[r²SCAN] triclinic Mo2Ag2O7, neutral v_Mo center, 2i, frac. coords. 0.33 0.32 0.75, μ_Mo at the Mo-rich limit: net moment change = 0.0 μB
[r²SCAN] type-I clathrate Ba4Si23 (211) surface, Si-terminated, with BaSi3 beneath and, on the other side, Si-terminated, with Ba2Si3 beneath: mean surface energy γ = 0.50 J/m², tensile surface stress averaged over both faces and all in-plane directions = 1.2 N/m
[r²SCAN with HSE06 band edges] Ba3P2O8 (R-3m, No. 166), S_O center, Wyckoff 6c, x = 0, y = 0, z = 0.33: ε(0/2+) − E_v = 1.40 eV, E_c − ε(0/2+) = 5.60 eV, ε(2−/0) − E_v = 6.13 eV, E_c − ε(2−/0) = 0.87 eV
[r²SCAN] CaZn2N2 (P-3m1), (10-11) surface, ending in Zn over N, from the bulk band edges: EA = 2.3 eV
[HSE] Cu2CdGeSeS3 (Cm), (11-2) surface, ending in Cu over S, from the bulk band edges: EA = 4.4 eV
[r²SCAN+rVV10] PdLiCl4 (P-1, No. 2): layer height h from lowest to highest nucleus = 2.77 Å, centre-to-centre layer separation in the crystal = 5.66 Å, distance of closest approach between atoms of different layers = 3.51 Å
[r²SCAN] In4Ag2La3 (20-1) surface (C2/m, No. 12), terminated by half a plane of La, with Ag beneath: workfunction = 2.9 eV
[r²SCAN] La2(HPO3)3·H2O (100) surface (C2/c, No. 15), HO-terminated, with H beneath: position of filled surface states above the valence band edge = 0.27 eV, isotropic part of the surface stress tensor (positive for tension) = 0.4 N/m
[r²SCAN] AlLiK2P2 (011) surface (Ibam, No. 72), P-terminated, with K beneath: position of filled surface states above the valence band edge = 0.13 eV, onset of empty surface states below the bulk CB edge = 0.28 eV, isotropic part of the surface stress tensor (positive for tension) = 0.0 N/m
[r²SCAN with HSE06 band edges] K2Si2O5 (Cc), N on O's site, site 4a at 0.18 0.17 0.32 (remark: further charges may be stable): unpaired-spin count for q = 0 = 1, unpaired-spin count for q = -1 = 0.00
[HSE] rock salt BaSe (100) surface (Fm-3m, No. 225), BaSe-terminated, with BaSe beneath, from the bulk band edges: IP = 4.9 eV [experiment: BaSe (cubic, Fm-3m): ionisation energy = 4.7 eV (298 K, photoelectric threshold)]
[HSE] zinc-blende AlAs (F-43m), O on As's site next to a vacancy of As (remark: the host may rearrange around O_As–v_As(+2); O_As–v_As can rearrange into a lower defect): total magnetic moment in charge state +2 = 0 μB
[HSE] V2ZrBaO8 (10-12) surface (P-3m1, No. 164), O-terminated, with O beneath, from the bulk band edges: EA = 3.8 eV
[r²SCAN] C36 Zn2Hf (10-10) surface, terminated by 2 Zn, with Hf4Zn2 beneath: workfunction = 4.0 eV
[r²SCAN] CsSiP2O7F (10-1) surface (P2_1, No. 4), F-terminated, with Si, O and CsO2 beneath, from the bulk band edges: EA = 1.3 eV
[r²SCAN with HSE06 band edges] MoSrO4 (P2_1/c, No. 14), v_O center, Wyckoff 4e, x = 0.12, y = 0.65, z = 0.61: unpaired-spin count for q = +2 = 0.00, unpaired-spin count for q = +1 = 1, unpaired-spin count for q = 0 = 0.00, unpaired-spin count for q = -1 = 1
[DD-RSH-CAM] Zn2SrO3 (Immm, No. 71), H_i center: ε(−/+) − E_v = 3.92 eV, E_c − ε(−/+) = 0.46 eV
[r²SCAN] rhombohedral BiBaO3, neutral v_Ba center, μ_Ba at the Ba-rich limit: energy of formation = 6.7 eV
[r²SCAN with HSE06 band edges] perovskite ZrCaS3, v_Ca center, at the chemical potential limit most favorable to the defect (remark: further charges may be stable): defect formation energy with E_F halfway between the VBM and CBM = 1.54 eV
[HSE] LaInIrO6 (P-31c), (10-10) surface, ending in In (out of InIrO2) over 2 O, IrO2 (out of InIrO2), 2 O, 2 La, 2 O and InIrO2, from the bulk band edges: IP = 6.2 eV
[r²SCAN with HSE06 band edges] NbLi5O5 (C2/m, No. 12), v_Li center, Wyckoff 2a (0, 0, 0), at the chemical potential limit that most favors the defect: defect formation energy with E_F halfway between the VBM and CBM = 0.64 eV
[r²SCAN with HSE06 band edges] Bi2CaO4 (C2/m, No. 12), H_i center (remark: further charges may be stable): ε(0/+) − E_v = 2.70 eV, E_c − ε(0/+) = 0.21 eV
[r²SCAN with HSE06 band edges] Wadsley–Roth VNb9O25, Va_O center, Wyckoff site 8g, x = 0.18, y = 0.78, z = 0.01, growth conditions minimizing the defect's E_form (remark: further charges may be stable; By its imaginary polar vibration the perfect crystal would distort at 0 K, and these numbers are for the undistorted form): defect formation energy at the valence band maximum (q = +2) = -4.66 eV, defect formation energy at the valence band maximum (q = +1) = -1.16 eV, defect formation energy at the valence band maximum (q = 0) = 2.35 eV
[r²SCAN] CaCo1.5Ni0.5Ge2 (I4/mmm, No. 139), substitutionally disordered alloy: average first-neighbour Ni–Ge interatomic distance = 2.34 Å, average first-neighbour Co–Ge interatomic distance = 2.32 Å
[r²SCAN] MnHfSb2 (01-11) surface (P-3m1, No. 164), terminated by half a plane of Mn, with Sb beneath: Δz of surface Mn (positive away from the slab center) = -2.39 Å
[r²SCAN] Au3CuSc2 (110) surface (P4mm, No. 99), Au3CuSc2-terminated, with Au3CuSc2 beneath: isotropic part of the surface stress tensor (positive for tension) = 1.8 N/m
[r²SCAN] Nb4SrO11 (P6_322, No. 182), neutral v_Sr center, μ_Sr at the Sr-rich limit: net moment change = 0.0 μB
[r²SCAN+rVV10] SnCaSr2Te4 (111) surface (P2/m, No. 10), SnCaSr2Te4-terminated, with SnCaSr2Te4 beneath: Δz of surface Te (positive away from the slab center) = 0.02 Å, Δz of surface Sr (positive away from the slab center) = -0.06 Å, Δz of surface Sn (positive away from the slab center) = -0.16 Å, Δz of surface Ca (positive away from the slab center) = -0.17 Å
[r²SCAN] ZnSe, Fe interstitial migration, 1+ charge state, unpaired electrons: 3 (remark: The search reached its limit of time before it had tried every likely hop, so a lower path is likelier than usual): three-dimensional migration energy = 0.41 eV
[r²SCAN] PdAgF6 (111) surface (P-1, No. 2), terminated by 0.5 F (out of AgPdF2), with half a plane of F, half a plane of AgPdF2, half a plane of F, 2 F, AgPdF1.5 (out of AgPdF2) and 2 F beneath, from the bulk band edges: IP = 9.0 eV
[r²SCAN+rVV10] C10H10Cl4MnN2 (110) surface (C2/c, No. 15), HCl-terminated, with Mn beneath: position of filled surface states above the valence band edge = 0.13 eV, isotropic part of the surface stress tensor (positive for tension) = -0.2 N/m
[r²SCAN with HSE06 band edges] SnCaO3 (Pnma, No. 62), N_O center, Wyckoff 8d, x = 0.2, y = 0.55, z = 0.7, optimal growth conditions for forming this defect: defect formation energy with E_F halfway between the VBM and CBM = 3.21 eV